Simulation summary

At the DFT-r2SCAN level, ordered AlTa0.125Nb0.875O4 in P2, #3 shows a K0 of 252 GPa.
At the DFT-r2SCAN level, Ca2YP in Pnma shows a volume of 29 Å³/atom.
At the DFT-r2SCAN level, nitinol in P31m, #157 shows a net magnetization of 0.2 Bohr magnetons per atom.
According to PBEsol+DMFT at 600 K with a fixed double counting, Cr2GeB in P63/mmc, #194 (double counting: fixed, bands: pbesol, kelvin: 600) has a magnetic-ion contribution to the states at the poorer edge of the DMFT gap (0 if there is no gap or a wide band sets it) of 0.00 %.
According to DFT-r2SCAN, the (001) surface of Mn2Co4SiP in P4/mmm has a work function φ of 3.9 eV.
At the DFT-r2SCAN level, CoNi3Be4 in R3 shows a ρ of 6.24 g/cm3, a signed distance to the hull of all other phases (positive above) of 227 meV/atom, an energy of cohesion of 4.44 eV atom⁻¹ and a density of states at the Fermi level of 0.43 per eV per atom.
According to DFT-r2SCAN, Ru4Si3 in Pnma (no spin) has a volume of 13 Å³/atom.
At the r²SCAN+rVV10 level, BiZn2RhO5 in Cm, #8 shows a volume of 12 Å³/atom.
At the the RPA on formation and cohesion (on r²SCAN's orbitals) level, ZrMo3B2C2 in Amm2, #38 (remark: from hcp Zr) shows a RPA formation energy of -0.50 eV atom⁻¹.
According to DFT-r2SCAN, ZrWO4 in P21/c, #14 has a ρ of 8.18 g/cm3, a signed distance to the hull of all other phases (positive above) of 23 meV/atom, an energy of cohesion of 7.07 eV atom⁻¹ and a density of states at the Fermi level of 0.07 per eV per atom.
At the DFT-r2SCAN level, MgSc2MoO6 in R3, #146 shows a maximum local magnetic moment of 1.03 Bohr magnetons, a saturation magnetization of 0.00 T and an energy of the lowest non-ferromagnetic order relative to the ferromagnetic state of -2 meV per magnetic atom.
According to r²SCAN+U, TiTaO4 in P-1, #2 has an enthalpy of formation of -3.2 eV atom⁻¹.
At the DFT-r2SCAN level, FeGaGe2 in C2/m shows a K0 of 73 GPa.
According to r²SCAN+rVV10, Y2Co2Se5 in Imm2, #44 has an enthalpy of formation of -1.3 eV atom⁻¹.
At the r²SCANh level, Na2Ga2Te3 in R32 shows a net magnetization of 0.0 Bohr magnetons per atom.
According to DFT-r2SCAN, LiSm2YTe5 in Immm has an enthalpy of formation of -1.4 eV atom⁻¹.
At the r²SCAN+rVV10 level, BaSeS2(001) surface in P-421m, #113 shows a surface energy per unit area of 0.6 J/m².
At the DFT-r2SCAN level, InGeSi in P2/m, #10 shows a ρ of 5.12 g/cm3, an energy of cohesion of 3.62 eV atom⁻¹ and a density of states at the Fermi level of 0.17 per eV per atom.
According to DFT-r2SCAN, Mg2Ta2O5 in C2/m, #12 has a net magnetization of 0.0 Bohr magnetons per atom.
At the DFT-r2SCAN level, Ba2NiAs2 in P21/c, #14 shows an enthalpy of formation of -1.0 eV atom⁻¹.
At the DFT-r2SCAN level, SrScCoRuAg in Cmcm shows an enthalpy of formation of -0.1 eV atom⁻¹.
At the DFT-r2SCAN level, Ag2MgO2 in P21/c, #14 shows a volume of 13 Å³/atom.
At the r²SCAN+rVV10 level, LaMg3InAs4 in P3m1, #156 shows a net magnetization of 0.0 Bohr magnetons per atom.
According to r²SCAN+rVV10, Fe2Ga2Te5 in Pmn21 has an enthalpy of formation of -0.2 eV atom⁻¹.